Calculated properties

α-quartz germanium dioxide, point defect Ru_Ge by DD-RSH-CAM (remark: a charge may not be stable; the carriers may be the host's own) -> highest thermodynamically stable charge state 4 e
*CH3OH → *CH3O + *H on Mo3Si(110) (Si-terminated) by harmonic transition-state theory on RPBE//rev-vdW-DF2 -> log10 of the forward rate constant in s⁻¹ at 200 °C 6.1, log10 of the forward rate constant in s⁻¹ at 300 °C 7.3, log10 of the forward rate constant in s⁻¹ at 400 °C 8.2, lg(k_rev/s⁻¹) at 300 °C, site-normalised, unit coverages 3.6, log10 of the reactive uptake coefficient per gas-surface collision at T = 300 °C -8.4
amorphous indium gallium zinc oxide with an atomic ratio of In:Ga:Zn = 10:1:1, In atom (bonded to 6 O; 3.64 Å from the defect) at interstitial H (charge +1; as a hydroxyl; nearest metals Ga at 2.4 Å, In at 2.6 Å, In at 2.9 Å, In at 3.1 Å and In at 3.3 Å) by LAK on r2SCAN geometries (remark: such values missed their lab check, which had only other elements; a learned potential made the glass; includes a lasting rearrangement of the glass) -> ¹¹⁵In quadrupolar coupling constant C_Q 177 MHz
gas-phase oxidative-addition pathway from Rh(CH2CHCH2)(CO)2 + SiH2Cl2 to RhH(CH2CHCH2)(SiHCl2)(CO)2 by ωB97X-D3(BJ) (remark: a species has a lower, rearranged form) -> Hirshfeld charge of the rhodium atom in the product 0.23 e
monoclinic niobium diphosphide (#12) by rev-vdW-DF2 -> atomic volume 16 Å3/atom
water-solvated [FeCl(OH)(H2O)4] complex, octahedrally coordinated, four unpaired electrons, S = 2 by B3LYP-D4/C-PCM with no outer waters -> harmonic frequency of the highest-energy normal mode 3832 cm-1
N-doped SiGe (F-43m, 2.2×10²⁰ cm⁻³, 0.926% of Si sites substituted), non-SOC calculation, ordered alloy host at its undoped r2SCAN lattice constants, periodic neutral impurity array by LAK on r2SCAN geometries (remark: not checked against measurements) -> nitrogen character of the conduction band edge 1.1 %, exchange splitting of the conduction band minimum (minority minus majority spin) 0.013 eV
zinc-blende SiGe, V_Si–B_Ge pair, an ordered alloy, charge 0, spin 1/2, about Cs symmetry, nucleus: Si with 4 Ge at 2.40 to 2.41 Å, 2.4 Å from the atom with the most spin, mean of 2 alike by PBEsol on HSE06 geometries -> Voronoi spin population of the atom 0.040 electrons